Relaxed structures from a DFT study of interstitial O near the interface of amorphous HfO2 on amorphous InGaZnO4

They can include metastable forms and reference structures, such as a clean host or a free molecule. Learned potentials proposed many of the starting structures, and made any amorphous part.

A periodic cell (Ga20Hf40In20O161Zn20), relaxed in r2SCAN:
261
Lattice="11 0 0 0 11 0 0 0 26.3517" pbc="T T T"
O 7.884 1.153 0.082
O 6.065 8.44 0.117
In 1.727 9.342 0.236
O 4.396 5.739 0.401
O 5.196 0.11 0.456
Ga 0.847 4.367 0.686
O 3.452 8.305 0.653
O 10.351 5.597 0.827
Zn 5.224 2.067 0.87
In 9.614 2.143 0.915
O 0.211 7.967 1.134
O 7.687 9.856 1.5
Zn 6.943 7.461 1.565
O 7.173 5.4 1.663
In 9.709 9.499 1.849
In 4.862 9.588 1.819
In 1.889 1.074 1.917
O 0.683 2.842 1.948
O 1.831 5.404 1.947
O 0.772 10.3 1.892
O 3.588 2.281 2.022
Zn 7.299 0.652 2.085
Ga 8.998 5.538 2.185
In 3.665 6.61 2.159
O 8.743 7.456 2.268
O 6.329 2.321 2.495
Ga 0.697 6.817 2.511
O 9.197 3.701 2.62
O 9.225 0.97 2.738
O 5.356 7.764 2.787
O 3.286 10.587 2.837
Zn 2.963 3.858 2.878
Zn 6.238 4.203 2.92
O 2.061 7.877 3.102
Zn 4.585 1.222 3.403
O 4.545 4.946 3.43
O 5.914 10.793 3.394
O 10.459 5.97 3.611
Ga 1.773 9.676 3.567
In 0.077 3.867 3.774
Zn 8.31 2.453 3.929
O 10.197 9.278 3.918
O 1.22 0.597 4.133
O 1.949 4.079 4.529
O 7.645 5.981 4.501
In 9.067 7.591 4.522
In 10.179 0.305 4.606
In 5.729 7.131 4.751
O 4.089 2.455 4.932
Ga 6.827 10.328 4.886
O 6.949 3.284 5.015
O 3.633 6.756 5.016
O 7.232 8.594 5.062
O 10.191 2.634 5.197
O 8.177 0.597 5.308
O 2.059 9.387 5.429
In 3.655 4.711 5.561
Ga 7.311 4.837 5.898
Zn 5.666 2.144 6.037
In 1.896 0.488 6.162
O 3.562 1.779 6.169
Ga 2.976 7.97 6.175
O 5.893 0.098 6.294
O 5.653 5.548 6.329
O 9.89 7.474 6.474
O 10.9 10.671 6.532
O 4.734 8.441 6.74
Zn 0.339 8.745 6.825
Ga 10.621 3.036 6.959
Ga 7.784 0.933 7.143
O 0.078 4.744 7.447
O 8.351 4.874 7.417
O 1.781 7.438 7.453
Ga 4.83 10.134 7.465
O 3.266 4.511 7.601
Ga 9.768 6.076 7.612
O 0.925 1.863 7.674
O 6.509 2.197 7.748
Zn 5.543 6.927 7.731
O 3.074 10.614 7.743
O 9.194 2.144 7.791
Zn 1.736 5.603 8.12
O 8.467 10.56 8.139
In 10.4 0.383 8.514
O 7.186 7.23 8.699
In 7.799 3.447 8.949
O 0.554 9.524 8.881
O 5.732 10.387 9.024
Zn 2.045 2.244 9.156
Ga 4.194 4.505 9.266
O 4.507 6.411 9.277
O 10.248 6.665 9.35
In 7.526 9.15 9.278
Ga 2.346 9.933 9.313
Zn 5.496 1.356 9.44
O 3.937 2.643 9.556
O 6.093 4.442 10.017
O 3.639 8.86 10.03
O 2.388 5.375 10.133
Ga 10.867 8.32 10.115
O 2.144 0.43 10.31
O 7.16 1.936 10.304
O 10.066 0.939 10.472
O 9.033 3.949 10.584
In 6.32 6.556 10.567
Ga 3.148 7.104 10.565
O 9.241 9.019 10.635
Ga 9.629 5.672 10.796
O 1.35 2.724 10.949
O 1.385 7.896 11.085
O 6.466 8.743 11.105
Ga 4.901 9.808 11.123
O 5.059 0.632 11.314
In 8.273 0.602 11.381
Zn 0.646 0.607 11.587
In 3.389 1.805 11.576
Ga 1.704 4.376 11.648
O 8.174 6.405 11.633
Zn 6.724 3.293 11.718
O -0.001 5.188 11.915
O 4.542 6.716 11.898
O 3.505 3.883 12.138
In 9.846 3.19 12.437
In 8.569 8.419 12.58
O 0.265 9.934 12.569
O 4.21 9.38 12.798
O 7.919 2.138 12.9
Ga 4.456 5.194 12.898
Ga 1.053 8.315 12.973
O 6.183 4.498 13.148
O 8.042 10.47 13.054
O 10.781 1.547 13.223
O 2.646 0.989 13.333
O 2.011 6.679 13.448
O 10.387 7.461 13.357
Zn 5.505 8.21 13.483
O 1.202 3.904 13.59
Zn 7.762 5.753 13.7
O 7.202 7.583 13.855
O 9.395 4.571 13.98
Zn 10.28 10.703 13.97
Hf 0.226 5.7 14.121
Zn 3.282 10.302 14.165
Hf 1.444 2.112 14.467
Hf 7.427 0.954 14.636
O 4.257 5.5 14.722
O 1.843 8.844 14.74
O 5.661 2.246 15.072
Hf 2.986 7.122 15.267
O 4.707 8.199 15.322
Hf 5.674 4.223 15.402
O 8.98 10.871 15.401
O 0.682 0.31 15.521
O 8.442 2.348 15.719
O 7.351 5.185 15.664
O 6.091 10.822 15.726
O 2.895 2.612 15.842
O 1.651 5.638 15.83
O 0.109 2.794 15.929
O 10.2 6.009 15.899
O 3.356 10.717 16.063
Hf 9.193 4.26 16.19
Hf 4.527 1.254 16.524
Hf 10.016 1.159 16.573
Hf 1.31 9.731 16.714
Hf 5.839 9.033 16.766
O 7.521 8.053 16.919
O 2.4 7.849 17.133
O 10.801 8.261 17.121
O 5.387 4.287 17.335
Hf 0.596 6.412 17.435
Hf 1.773 3.36 17.469
O 10.89 4.343 17.645
O 10.487 10.605 17.826
O 5.092 7.406 17.907
O 5.859 1.476 18.03
O 8.312 4.623 17.955
Hf 6.753 6.111 18.14
Hf 9.043 8.764 18.13
O 9.338 1.992 18.289
O 3.475 2.28 18.258
O 2.252 10.27 18.348
O 2.118 5.149 18.547
O 5.107 9.929 18.511
O 1.032 1.987 18.649
O 7.965 10.413 18.559
Hf 3.551 8.507 18.999
Hf 5.22 3.221 19.144
O 8.12 7.193 19.189
Hf 9.835 3.795 19.299
O 10.598 6.137 19.31
Hf 9.672 0.437 19.636
Hf 6.317 0.26 19.737
Hf 2.562 0.853 19.674
O 5.851 5.299 19.694
O 1.674 7.783 19.681
O 9.983 8.924 19.972
O 6.852 2.518 20.148
O 4.567 1.287 20.365
Hf 1.395 5.774 20.364
O 8.646 4.803 20.53
O 0.514 0.176 20.605
O 4.273 7.61 20.641
O 3.003 9.938 20.604
O 9.702 2.217 20.741
O 0.433 4.045 20.719
O 4.162 3.843 20.774
O 8.114 0.189 20.922
Hf 9.27 6.722 20.899
Hf 0.806 9.131 21.022
O 2.274 2.002 21.378
O 5.989 9.94 21.432
Hf 4.686 5.736 21.571
Hf 7.54 3.562 21.713
O 0.173 7.042 21.741
O 7.912 7.86 21.849
Hf 0.383 2.249 21.864
O 2.56 5.953 21.974
Hf 4.191 9.242 22.236
Hf 4.131 2.35 22.307
O 6.523 5.226 22.272
Hf 7.901 9.803 22.396
O 2.083 8.712 22.595
O 10.065 9.568 22.571
O 4.04 0.247 22.827
O 8.968 5.674 22.846
O 6.171 2.446 22.859
O 5.09 7.41 23.065
O 8.749 2.895 23.203
O 4.154 4.308 23.189
Hf 1.541 6.982 23.435
O 0.607 0.828 23.451
O 0.432 3.412 23.503
Hf 7.259 6.755 23.542
O 8.522 0.141 24.036
O 7.231 8.801 24.112
O 3.267 2.14 24.292
Hf 9.707 4.435 24.302
Hf 10.41 10.42 24.37
Hf 7.339 2.031 24.546
O 3.977 9.288 24.484
O 6.129 0.357 24.573
O 0.108 6.033 24.579
O 2.968 6.367 24.686
Hf 4.129 0.257 24.853
O 5.897 5.885 24.857
O 0.629 8.64 24.885
Hf 1.21 2.072 24.993
Hf 3.979 4.388 25.149
O 8.482 6.424 25.238
Hf 4.598 7.454 25.29
O 8.213 3.685 25.509
O 5.579 3.129 25.675
Hf 10.163 7.278 25.849
Hf 7.285 10.066 25.787
O 10.819 0.793 25.939
O 10.724 3.337 25.89
O 9.314 9.261 25.887
O 2.231 3.736 25.97
O 2.389 0.391 26.1
Zn 6.831 4.855 26.205

A periodic cell (Ga20Hf40In20O161Zn20), relaxed in r2SCAN:
261
Lattice="11 0 0 0 11 0 0 0 26.3517" pbc="T T T"
O 7.853 1.058 0.063
O 6.043 8.399 0.086
In 1.71 9.323 0.217
O 4.363 5.731 0.42
O 5.168 0.089 0.451
Ga 0.844 4.354 0.693
O 3.432 8.292 0.658
In 9.522 2.16 0.902
O 10.345 5.596 0.898
Zn 5.229 2.017 1.003
O 0.203 7.965 1.098
O 7.596 9.778 1.528
Zn 6.988 7.548 1.594
O 7.18 5.456 1.673
In 4.821 9.595 1.825
In 9.682 9.586 1.848
O 0.737 10.297 1.826
In 1.873 1.036 1.929
O 1.836 5.389 1.932
O 0.743 2.855 1.976
Zn 7.276 0.609 2.079
O 3.655 2.137 2.206
In 3.624 6.645 2.186
Ga 8.974 5.515 2.274
O 8.796 7.473 2.301
O 6.613 2.434 2.379
Ga 0.632 6.768 2.447
O 9.275 0.794 2.598
O 9.182 3.647 2.685
Zn 2.907 3.792 2.774
Zn 6.162 4.241 2.822
O 5.363 7.779 2.777
O 3.178 10.44 2.859
O 1.958 7.832 3.107
O 4.476 4.904 3.349
O 5.825 10.885 3.387
O 10.465 5.927 3.639
Ga 1.563 9.609 3.577
Zn 4.206 0.941 3.764
In 0.087 3.837 3.794
Zn 8.023 2.516 3.927
O 10.354 9.292 3.911
O 1.187 0.61 4.094
O 2.011 4.007 4.508
O 7.707 5.995 4.495
In 9.142 7.617 4.514
In 10.152 0.393 4.58
In 5.812 7.285 4.757
Ga 6.805 10.431 4.841
O 3.659 6.869 4.88
O 7.328 8.714 4.962
O 6.643 3.313 5.12
O 8.126 0.75 5.193
O 10.191 2.641 5.206
In 3.681 4.859 5.368
O 2.007 9.402 5.449
O 3.695 1.609 5.463
Ga 7.241 4.862 5.88
In 1.957 0.574 6.111
Ga 2.978 7.999 6.116
O 5.665 5.763 6.24
Zn 5.175 2.373 6.34
O 5.977 0.056 6.371
O 9.889 7.5 6.491
O 10.884 10.705 6.474
O 4.726 8.433 6.742
Zn 0.359 8.78 6.771
Ga 10.598 3.034 6.959
Ga 7.663 0.975 7.064
O 4.026 4.082 7.3
O 8.252 4.913 7.431
O 1.829 7.381 7.394
O 10.98 4.743 7.5
Ga 4.84 10.121 7.471
O 0.888 1.824 7.649
O 2.567 3.974 7.602
Ga 9.694 6.09 7.61
O 9.137 2.153 7.744
O 3.099 10.678 7.731
O 6.44 2.224 7.782
Zn 5.447 6.882 7.798
O 8.41 10.6 8.072
Zn 1.646 5.638 8.188
In 10.357 0.384 8.437
O 7.11 7.256 8.726
O 0.556 9.513 8.816
Zn 2.074 2.52 8.986
In 7.826 3.421 8.953
O 5.7 10.349 9.063
In 7.527 9.178 9.25
O 4.468 6.211 9.326
O 10.222 6.702 9.348
Ga 2.348 9.932 9.271
Zn 5.572 1.307 9.465
O 4.01 2.582 9.528
Ga 4.37 4.385 9.764
O 3.654 8.805 9.946
O 2.194 5.517 10.137
Ga 10.854 8.359 10.091
O 6.239 4.446 10.199
O 7.213 1.914 10.334
O 2.149 0.319 10.395
O 10.062 0.933 10.421
O 9.107 3.945 10.537
In 6.365 6.611 10.619
Ga 3.109 7.119 10.581
O 9.23 9.066 10.63
O 1.45 2.753 10.842
Ga 9.655 5.675 10.789
O 1.363 7.994 11.098
O 6.484 8.768 11.118
Ga 4.891 9.799 11.082
O 5.078 0.62 11.325
In 8.305 0.548 11.39
Zn 0.607 0.552 11.531
In 3.35 1.736 11.48
Ga 1.701 4.4 11.593
O 3.697 4.034 11.736
O 8.224 6.419 11.656
Zn 6.759 3.246 11.79
O 10.984 5.151 11.947
O 4.555 6.761 11.894
In 9.824 3.188 12.413
In 8.623 8.441 12.613
O 0.19 9.939 12.598
O 4.182 9.374 12.76
O 7.968 2.12 12.921
Ga 4.483 5.223 12.882
Ga 1.05 8.348 12.985
O 8.058 10.474 13.1
O 10.887 1.604 13.165
O 6.186 4.495 13.187
O 2.769 1.061 13.353
O 2.021 6.715 13.438
O 10.412 7.446 13.381
O 1.448 3.96 13.508
Zn 5.518 8.251 13.459
Zn 7.782 5.765 13.704
O 7.208 7.595 13.834
O 9.433 4.561 13.984
Zn 10.355 10.784 14.028
Hf 0.259 5.693 14.112
Zn 3.325 10.325 14.159
Hf 1.524 2.17 14.434
Hf 7.48 0.952 14.678
O 4.22 5.472 14.69
O 1.851 8.874 14.739
O 5.717 2.258 15.097
Hf 2.987 7.136 15.256
O 4.718 8.188 15.302
Hf 5.668 4.232 15.408
O 9.056 10.92 15.443
O 0.749 0.354 15.528
O 7.353 5.191 15.647
O 8.508 2.369 15.74
O 6.135 10.823 15.739
O 2.958 2.649 15.839
O 1.661 5.638 15.827
O 0.178 2.859 15.869
O 10.219 6.023 15.888
O 3.414 10.713 16.061
Hf 9.191 4.293 16.189
Hf 4.551 1.268 16.528
Hf 10.104 1.223 16.613
Hf 1.305 9.734 16.715
Hf 5.822 9.038 16.768
O 7.507 8.065 16.92
O 2.393 7.852 17.123
O 10.8 8.267 17.124
O 5.395 4.301 17.346
Hf 1.788 3.379 17.447
Hf 0.596 6.416 17.438
O 10.878 4.333 17.648
O 10.489 10.613 17.825
O 5.074 7.405 17.905
O 5.856 1.477 18.043
O 8.301 4.642 17.956
Hf 9.034 8.771 18.128
Hf 6.732 6.116 18.164
O 9.331 1.996 18.314
O 3.471 2.301 18.268
O 2.265 10.259 18.336
O 1.024 1.933 18.524
O 2.108 5.161 18.547
O 5.104 9.919 18.526
O 7.957 10.413 18.569
Hf 3.537 8.501 19.009
Hf 5.211 3.225 19.158
O 8.108 7.203 19.193
Hf 9.811 3.803 19.306
O 10.577 6.132 19.308
Hf 9.648 0.429 19.645
Hf 2.545 0.847 19.66
O 5.829 5.306 19.71
O 1.652 7.78 19.678
Hf 6.298 0.25 19.752
O 9.971 8.938 19.968
O 6.835 2.516 20.166
O 4.547 1.275 20.365
Hf 1.375 5.775 20.369
O 8.619 4.797 20.543
O 0.505 0.184 20.588
O 2.979 9.934 20.606
O 0.428 4.027 20.694
O 4.248 7.6 20.655
O 9.681 2.216 20.767
O 4.15 3.837 20.787
O 8.091 0.184 20.929
Hf 9.248 6.711 20.906
Hf 0.785 9.134 21.031
O 2.253 2.006 21.353
O 5.969 9.925 21.441
Hf 4.657 5.725 21.594
Hf 7.521 3.548 21.74
O 0.149 7.028 21.743
Hf 0.369 2.242 21.874
O 7.888 7.835 21.852
O 2.532 5.938 21.984
Hf 4.106 2.336 22.313
O 6.499 5.209 22.283
Hf 4.163 9.229 22.25
Hf 7.883 9.786 22.393
O 2.063 8.691 22.594
O 10.056 9.565 22.554
O 4.011 0.229 22.827
O 6.139 2.427 22.872
O 8.947 5.654 22.864
O 5.076 7.392 23.085
O 4.134 4.291 23.209
O 8.69 2.9 23.261
O 0.596 0.816 23.442
O 0.388 3.404 23.514
Hf 1.507 6.968 23.453
Hf 7.234 6.73 23.553
O 8.496 0.122 24.011
O 7.246 8.765 24.11
O 3.235 2.118 24.277
Hf 9.671 4.421 24.344
Hf 10.377 10.422 24.367
O 3.939 9.271 24.497
O 6.101 0.308 24.555
Hf 7.284 1.999 24.581
O 0.076 6.021 24.611
O 2.932 6.347 24.692
Hf 4.102 0.246 24.859
O 5.871 5.834 24.868
O 0.585 8.629 24.869
Hf 1.186 2.059 25.002
Hf 3.993 4.354 25.177
O 8.457 6.343 25.266
Hf 4.566 7.423 25.308
O 8.219 3.606 25.614
O 5.545 3.055 25.728
Hf 7.244 10.027 25.786
O 10.771 0.806 25.908
O 10.72 3.339 25.919
Hf 10.125 7.276 25.871
O 9.279 9.257 25.904
O 2.245 3.688 26.004
O 2.362 0.395 26.104
Zn 6.875 4.877 26.219

A periodic cell (Ga20Hf40In20O161Zn20, charge -1, net moment 1 μB), relaxed in r2SCAN:
261
Lattice="11 0 0 0 11 0 0 0 26.3517" pbc="T T T"
O 7.909 1.13 0.07
O 6.081 8.41 0.111
In 1.717 9.356 0.284
O 4.354 5.739 0.412
O 5.177 0.068 0.458
O 3.458 8.313 0.64
Ga 0.857 4.29 0.702
Zn 5.176 2.029 0.851
O 10.436 5.633 0.886
In 9.647 2.09 0.95
O 0.191 8.002 1.108
O 7.656 9.854 1.524
Zn 6.944 7.512 1.621
O 7.169 5.434 1.68
O 0.695 2.762 1.94
In 9.686 9.527 1.868
In 4.803 9.639 1.906
O 0.724 10.306 1.945
O 1.812 5.244 2.047
Zn 7.306 0.673 2.075
In 1.949 1.003 2.087
O 3.635 2.209 2.121
Ga 8.987 5.54 2.196
In 3.663 6.59 2.191
O 8.77 7.467 2.269
O 6.386 2.39 2.365
Ga 0.624 6.716 2.396
O 9.217 3.688 2.554
O 9.235 0.935 2.768
O 5.339 7.794 2.818
Zn 2.961 3.803 2.904
O 3.15 10.392 2.899
Zn 6.313 4.252 3.019
O 2.019 7.722 2.992
O 4.51 4.911 3.384
O 5.857 10.932 3.408
Zn 4.939 1.655 3.578
O 10.442 5.938 3.622
Ga 1.668 9.467 3.586
In 0.073 3.864 3.729
O 10.264 9.29 3.91
Zn 8.366 2.455 3.981
O 1.219 0.812 4.187
O 7.633 6.097 4.543
In 9.089 7.644 4.545
In 10.219 0.306 4.676
O 1.922 3.763 4.694
O 6.942 3.409 4.814
In 5.731 7.242 4.819
Ga 6.799 10.431 4.874
O 3.61 6.71 5.021
O 7.261 8.71 4.979
O 4.111 2.494 5.101
O 10.108 2.753 5.195
O 8.146 0.681 5.302
O 1.777 9.089 5.37
In 3.806 4.681 5.526
In 2.092 1.773 5.777
Ga 7.321 4.831 5.855
Ga 2.93 7.939 6.199
O 5.676 5.542 6.329
O 5.875 0.055 6.365
O 9.869 7.569 6.504
Zn 5.035 1.926 6.613
O 4.81 8.347 6.638
O 10.722 10.705 6.56
Zn 0.362 8.865 6.771
Ga 10.447 3.199 6.973
Ga 7.713 0.993 7.118
O 3.361 1.216 7.394
O 0.038 4.87 7.421
O 8.36 4.882 7.388
O 0.85 2.106 7.548
Ga 4.808 10.015 7.461
O 2.987 10.083 7.545
O 3.286 4.366 7.572
Ga 9.719 6.173 7.626
O 1.87 7.406 7.595
O 6.466 2.255 7.75
Zn 5.555 6.878 7.743
O 9.113 2.209 7.799
Zn 1.768 5.539 8.056
O 8.356 10.7 8.26
In 10.391 0.448 8.435
O 7.187 7.237 8.709
O 0.485 9.518 8.87
Zn 2.221 2.062 8.966
In 7.756 3.48 8.964
O 5.63 10.333 9.056
Ga 2.304 9.805 9.236
Ga 4.186 4.483 9.281
O 4.499 6.369 9.26
In 7.493 9.168 9.28
O 10.158 6.7 9.383
Zn 5.52 1.292 9.507
O 4.037 2.655 9.644
O 6.117 4.46 10.054
O 2.4 5.307 10.121
Ga 10.814 8.342 10.111
O 3.597 8.794 10.067
O 2.217 0.359 10.177
O 7.172 1.923 10.316
O 10.118 0.966 10.416
Ga 3.104 7.049 10.546
O 9.015 3.945 10.599
In 6.306 6.559 10.58
O 9.197 9.072 10.66
Ga 9.618 5.665 10.814
O 1.432 2.628 10.881
O 1.328 7.84 11.065
O 6.436 8.716 11.117
Ga 4.85 9.767 11.122
In 8.34 0.574 11.326
O 5.066 0.581 11.37
Zn 0.707 0.622 11.496
In 3.397 1.776 11.556
Ga 1.694 4.287 11.606
Zn 6.726 3.272 11.728
O 8.164 6.399 11.66
O 0.009 5.144 11.897
O 4.516 6.675 11.887
O 3.474 3.841 12.198
In 9.821 3.178 12.448
O 0.324 9.952 12.528
In 8.539 8.41 12.585
O 4.164 9.329 12.803
O 7.926 2.113 12.891
Ga 4.437 5.167 12.9
Ga 1.048 8.306 12.942
O 8.072 10.473 13.029
O 10.791 1.537 13.189
O 6.171 4.477 13.16
O 2.639 0.964 13.315
O 10.38 7.455 13.336
O 2.002 6.677 13.447
Zn 5.481 8.188 13.48
O 1.177 3.88 13.585
Zn 7.745 5.747 13.699
O 7.18 7.58 13.875
Zn 10.289 10.704 13.912
O 9.382 4.571 13.976
Hf 0.231 5.686 14.102
Zn 3.258 10.285 14.159
Hf 1.443 2.09 14.449
Hf 7.434 0.936 14.612
O 4.255 5.493 14.727
O 1.822 8.829 14.747
O 5.664 2.23 15.069
Hf 2.976 7.112 15.262
O 4.697 8.186 15.332
Hf 5.668 4.209 15.397
O 8.994 10.859 15.368
O 0.683 0.297 15.51
O 8.444 2.332 15.706
O 7.345 5.17 15.667
O 6.099 10.802 15.715
O 2.895 2.594 15.832
O 1.651 5.619 15.823
O 0.109 2.776 15.921
O 10.204 5.991 15.889
O 3.357 10.704 16.057
Hf 9.193 4.245 16.181
Hf 4.53 1.236 16.515
Hf 10.016 1.14 16.556
Hf 1.301 9.714 16.706
Hf 5.841 9.017 16.761
O 7.519 8.025 16.918
O 2.393 7.829 17.134
O 10.796 8.238 17.121
O 5.386 4.268 17.336
Hf 0.595 6.39 17.429
Hf 1.772 3.339 17.457
O 10.888 4.323 17.639
O 10.485 10.586 17.811
O 8.315 4.603 17.95
O 5.093 7.388 17.908
O 5.859 1.457 18.026
Hf 6.748 6.089 18.136
Hf 9.04 8.738 18.129
O 9.336 1.968 18.28
O 3.474 2.263 18.25
O 2.25 10.251 18.34
O 2.114 5.128 18.544
O 5.106 9.91 18.504
O 7.961 10.389 18.545
O 1.031 1.968 18.639
Hf 3.547 8.489 18.994
Hf 5.218 3.201 19.144
O 8.117 7.17 19.192
Hf 9.835 3.768 19.292
O 10.594 6.119 19.305
Hf 9.677 0.412 19.626
Hf 6.318 0.241 19.73
Hf 2.559 0.832 19.669
O 5.85 5.279 19.695
O 1.67 7.765 19.679
O 9.979 8.918 19.965
O 6.851 2.498 20.147
O 4.564 1.266 20.359
Hf 1.39 5.756 20.361
O 8.645 4.773 20.526
O 0.519 0.153 20.596
O 4.267 7.587 20.635
O 3.005 9.918 20.597
O 9.713 2.189 20.732
O 0.428 4.029 20.72
O 4.162 3.82 20.775
O 8.114 0.166 20.907
Hf 9.263 6.69 20.903
Hf 0.801 9.112 21.021
O 2.269 1.982 21.375
O 5.991 9.917 21.42
Hf 4.682 5.717 21.576
Hf 7.537 3.541 21.718
O 0.167 7.022 21.737
Hf 0.382 2.233 21.875
O 7.912 7.831 21.854
O 2.555 5.934 21.971
Hf 4.196 9.216 22.233
Hf 4.128 2.324 22.31
O 6.519 5.202 22.279
Hf 7.904 9.78 22.387
O 2.082 8.693 22.587
O 10.065 9.548 22.561
O 4.046 0.221 22.82
O 8.958 5.647 22.842
O 6.172 2.423 22.858
O 5.099 7.379 23.055
O 8.76 2.867 23.192
O 4.149 4.284 23.19
Hf 1.539 6.968 23.438
O 0.607 0.809 23.452
O 0.433 3.391 23.514
Hf 7.243 6.734 23.556
O 8.51 0.128 24.009
O 7.22 8.789 24.101
O 3.251 2.101 24.279
Hf 9.702 4.42 24.297
Hf 10.396 10.405 24.368
Hf 7.347 2.01 24.548
O 3.986 9.261 24.462
O 6.117 0.351 24.591
O 0.099 6.026 24.576
O 2.967 6.354 24.675
Hf 4.114 0.226 24.854
O 5.883 5.866 24.88
O 0.622 8.641 24.883
Hf 1.212 2.035 25.012
Hf 3.98 4.386 25.15
O 8.491 6.409 25.242
Hf 4.59 7.452 25.325
O 8.179 3.696 25.47
O 5.556 3.116 25.678
Hf 10.161 7.295 25.835
Hf 7.256 10.043 25.796
O 10.809 0.762 25.927
O 10.703 3.322 25.903
O 9.286 9.257 25.877
O 2.238 3.705 25.967
O 2.388 0.374 26.109
Zn 6.809 4.83 26.244
